[MACE-MPA-0 (machine-learned potential)] YTaN2 (P63/mmc): elastic constant C44 = 146.1 GPa, Poisson's ratio (Hill average) = 0.259, longitudinal speed of sound in a polycrystal = 6.769 km/s, transverse speed of sound in a polycrystal = 3.858 km/s, elastic Debye temperature = 557.7 K
[HSEsol] HfCuGeSi (P4/nmm): lowest optical phonon at the zone centre (negative if imaginary) = 104.5 cm⁻¹
[r2SCAN+SOC] Nb5Ta2Ti (I4/mmm): theoretical band gap = 0.00 eV
[r²SCAN] Ba2LaO6Ta (R-3): lattice constant a = 6.156 Å, lattice constant c = 14.80 Å, density = 7.079 g/cm³, mean distance to the nearest neighbour = 2.184 Å, mean distance from Ba to its 3 nearest neighbours = 2.717 Å
[PBEsol] Bi4GeHg2Sn (I-4): density of states within about 0.2 eV of the Fermi level = 0.197 states/eV per atom
[r²SCAN] Ni2PtY3 (P4/mmm) (remark: without LO-TO splitting): top optical phonon = 189 cm-1
[r²SCAN] CaP (P-6m2): volume = 24.3 Å³/atom
[PBEsol] CoGaScZn (F-43m): energy of formation = -0.32 eV/atom